Computed values

PBE predicts that Cd at the Ga position (next to 3 In and 6 La) in In-La-Tl-Ga compound In3La3TlGa2 (P3, no. 143) (1 out of 6) has a density of states within about 0.4 eV of the Fermi energy of 0.662 states/eV per atom.

PBE gives a neutral C vacancy defect (site 5 of 6) in SnSi5C6 (Cm, no. 8) (periodic cell with 24 atoms) a theoretical energy gap between occupied and unoccupied states of 0.000 eV.

PBE0@PBE gives the (001) surface plane of aluminum tantalum oxide (AlTaO4) (C2/m, no. 12) (12.3 Å thin film) a theoretical bandgap of 6.52 eV.

PBEsol+D3(BJ) predicts that Cd substituting for Ga in InGaPSb (R3m) (14.3% Cd) has a density of states within about 0.4 eV of the Fermi energy of 0.140 states/eV per atom.

PBE predicts that N at the O position (next to 6 Zn) in ordered Mg0.25Zn0.75O (R-3m, no. 166) (1 out of 16) (remark: doubtful) has a total spin moment ms of the cell of 0.406 Bohr magnetons and a maximum site-projected spin moment of 0.162 Bohr magnetons.

PBEsol predicts that Ga2Al2P3Cl3 (C2, no. 5) has an electron effective mass m* of 0.17 m_0.

PBEsol predicts that the (010) surface plane of Mo-Ag compound MoAg (P21/m, no. 11) (10.2 Å thin film) has an average distance from each atom to its closest neighbor of 2.541 angstrom, a slab thickness between the outermost nuclei of 8.440 angstrom and a minimum distance between any two atoms of 2.340 angstrom.

PBEsol predicts that a neutral Si vacancy defect (4-fold site) in ZnSiO3 (Cm, no. 8) (periodic cell with 30 atoms) has a maximum site-projected spin moment of 0.588 Bohr magnetons.